Task: estimate the DFT-PBEsol result for CoIr3 (I4/mmm) (at the lattice parameters of CoPt3) (remark: doubtful).
Answer: spin-orbit-induced magnetic anisotropy energy (positive for an easy axis) -0.738 meV atom⁻¹ and magnetocrystalline anisotropy energy per unit volume (positive values favor an easy axis) -8.416 MJ/m³

Q: What does DFT-PBEsol give for FeIr6Cu (P4/mmm) (remark: doubtful)?
A: The spin-orbit-induced magnetic anisotropy energy (positive for an easy axis) is 0.044 meV atom⁻¹ and the magnetocrystalline anisotropy energy per unit volume (positive values favor an easy axis) is 0.528 MJ/m³.

Task: estimate the DFT-PBEsol result for AgCo (R-3m) (pressure: 2 GPa) (remark: doubtful).
Answer: spin-orbit-induced magnetic anisotropy energy (positive for an easy axis) -0.099 meV atom⁻¹ and magnetocrystalline anisotropy energy per unit volume (positive values favor an easy axis) -1.174 MJ/m³

Task: estimate the DFT (LDA) result for MnPtGe (P63/mmc) (remark: doubtful).
Answer: spin-orbit-induced magnetic anisotropy energy (positive for an easy axis) 0.619 meV atom⁻¹ and magnetocrystalline anisotropy energy per unit volume (positive values favor an easy axis) 7.139 MJ/m³

Task: estimate the DFT-PBEsol result for Au3Mn2 (I4/mmm) (remark: doubtful).
Answer: spin-orbit-induced magnetic anisotropy energy (positive for an easy axis) 0.041 meV atom⁻¹ and magnetocrystalline anisotropy energy per unit volume (positive values favor an easy axis) 0.414 MJ/m³

Task: estimate the DFT-PBEsol result for CrCu5 (Cmmm) (at the lattice parameters of CrNi5) (remark: doubtful).
Answer: spin-orbit-induced magnetic anisotropy energy (positive for an easy axis) -0.013 meV atom⁻¹ and magnetocrystalline anisotropy energy per unit volume (positive values favor an easy axis) -0.200 MJ/m³

Task: estimate the DFT (LDA) result for BaMn4P4Y (P4/mmm) (pressure: 1.5 GPa) (remark: doubtful).
Answer: spin-orbit-induced magnetic anisotropy energy (positive for an easy axis) -0.004 meV atom⁻¹, magnetocrystalline anisotropy energy per unit volume (positive values favor an easy axis) -0.045 MJ/m³ and orbital magnetic moment of the most magnetic element 0.006 μ_B

Q: What does rVV10 give for Ni4Rh (I4/mmm) (ε_biax = +2% in the (001) plane) (remark: doubtful: the k-mesh, or the interpolation on it, may be too coarse)?
A: The spin-orbit-induced magnetic anisotropy energy (positive for an easy axis) is 0.086 meV atom⁻¹ and the magnetocrystalline anisotropy energy per unit volume (positive values favor an easy axis) is 1.148 MJ/m³.